compound & symmetry & functional & result \\
\hline
orthorhombic La-Co-Bi compound La$_{3}$CoBi & Pnma & r2SCAN+rVV10 & energy of formation -0.58 eV/atom \\
RaPb2O2Te & P21/m & r2SCAN+rVV10 & calculated least direct gap 2.01 eV; calculated band gap with spin-orbit coupling 1.63 eV \\